Computed values

LDA run on Cs₂HgCl₄ [P2₁] (remark: doubtful: it includes the strain energy of another functional's geometry) finished: ΔEf = -1.61 eV per atom